Calculated properties

According to transition-state theory on rev-vdW-DF2//r2SCAN+rVV10, the reaction OH* + BuSH → SBu* + H2O (BuSH = butanethiol) on amorphous HfO2 surface with an OH density of 6.7 nm⁻² (1.19 nm² cell, gas at 10 Pa) (remark: this method missed its lab check on sticking probabilities; one patch of a glass that a learned potential made) has an Arrhenius Ea of the reaction from the adsorbed state at 250 °C of 0.51 eV, a log10(k/s⁻¹) from the adsorbed state at 250 °C of 7.7, a log10 of the backward rate constant (s⁻¹) at 250 °C of 9.5 and a log10 of the reactive uptake coefficient at 250 °C of -2.5.
According to transition-state theory on HSE06-D3(BJ)//r2SCAN+rVV10, the reaction [C8H17O3P]H* + HfCl4 → [C8H17O3P]HfCl3* + HCl at a full inhibitor layer of octylphosphonic acid (bound by OctPO3H2 + OH* → PC8H18O3* + H2O; 4.1 per nm²), less one molecule per cell, on amorphous SiO2 surface with an OH density of 4.1 nm⁻² (1.45 nm² cell, gas at 10 Pa) (remark: not checked against measurements; a higher saddle may lie on the way; from a constrained structure, not a true saddle; one patch of a glass that a learned potential made; the products lie above the transition state; the reference layer relaxed to a lower form; the slab has a lower form; with estimated vibrations) has an Arrhenius Ea of the reaction from the adsorbed state at 250 °C of 0.43 eV, a log10(k/s⁻¹) from the adsorbed state at 250 °C of 8.2 and a log10 of the reactive uptake coefficient at 250 °C of -2.2.